First-principles data

According to r²SCAN on r²SCAN+rVV10 geometries, a C atom (in C4H10Al; bonded to 3 H and C; one of 2 alike) of reacted AlEt3 (split into C4H10Al (on O) and C2H5 (on Si)) on SiO2 (amorphous, Si-CH3 coverage 4.1 nm⁻²) (coverage 0.69 per nm²) (remark: one small patch, and a learned potential made the glass; other products may be lower) has a net Bader charge of the carbon atom in the ground state of 0.01 e, a Bader charge on core-ionised C, counting the hole's positive charge of -1.08 e, a Bader electrons gained by the adsorbate upon core-hole creation (overestimates the charge transfer) of 0.09 and a spread of initial-state C 1s binding-energy shifts over like sites (maximum minus minimum) of 0.08 eV.
According to r²SCAN on r²SCAN+rVV10 geometries, a C atom (in C10H14IrO4; bonded to 3 H and C; one of 4 alike) of the adsorbed product of the step Si-H* + Ir(acac)3 → Si-Ir(acac)2* + Hacac on Si(100)-(2×1), with one H on each dimer atom (coverage 0.85 per nm²) (remark: the product may have lower forms) has a net Bader charge of the carbon atom in the ground state of -0.01 e, a Bader charge on core-ionised C, counting the hole's positive charge of -1.12 e, a Bader electrons gained by the adsorbate upon core-hole creation (overestimates the charge transfer) of 0.14 and a spread of initial-state C 1s binding-energy shifts over like sites (maximum minus minimum) of 0.19 eV.
At the r²SCAN on r²SCAN+rVV10 geometries level, a C atom (in C14H16Ru; bonded to H, 2 C and Ru, and to Ru of the surface) of reacted Ru(EtCp)2 (split into C14H16Ru (on Ru) and 2 × H (on Ru)) on pristine Ru(0001) (coverage 0.99 per nm²) (remark: other products may be lower) shows a net Bader charge of the carbon atom in the ground state of -0.28 e, a Bader charge on core-ionised C, counting the hole's positive charge of -1.23 e and a Bader electrons gained by the adsorbate upon core-hole creation (overestimates the charge transfer) of 0.69.
According to r²SCAN on r²SCAN+rVV10 geometries, a C atom (in CH3; bonded to 3 H, and to Al of the surface) of reacted AlMe3 (split into C2H6Al (on F) and CH3 (on Al)) on a-Al2O3 with F coverage of 7.2 nm⁻² (coverage 0.90 per nm²) (remark: one small patch, and a learned potential made the glass; the surface is metastable, as it has a lower form; other products may be lower) has a net Bader charge of the carbon atom in the ground state of -0.77 e, a Bader charge on core-ionised C, counting the hole's positive charge of -1.39 e and a Bader electrons gained by the adsorbate upon core-hole creation (overestimates the charge transfer) of 0.16.
At the r²SCAN on r²SCAN+rVV10 geometries level, a C atom (bonded to 2 H and 2 C) of intact adsorbed Si(nPr)(OMe)3 on surface-hydroxylated m-HfO2(-111) (2.3 OH_t and 2.3 OH_br per nm²) (coverage 0.76 per nm²) shows a net Bader charge of the carbon atom in the ground state of 0.06 e, a Bader charge on core-ionised C, counting the hole's positive charge of -1.08 e and a Bader electrons gained by the adsorbate upon core-hole creation (overestimates the charge transfer) of 0.11.
At the r²SCAN on r²SCAN+rVV10 geometries level, a C atom (in C12H11Mo; bonded to 2 C, and to 3 Mo of the surface) of reacted Mo(C6H6)2 (split into C12H11Mo (on Mo) and H (on Mo)) on bare Mo(110) (coverage 0.89 per nm²) (remark: other products may be lower) shows a net Bader charge of the carbon atom in the ground state of -0.47 e, a Bader charge on core-ionised C, counting the hole's positive charge of -1.23 e and a Bader electrons gained by the adsorbate upon core-hole creation (overestimates the charge transfer) of 0.99.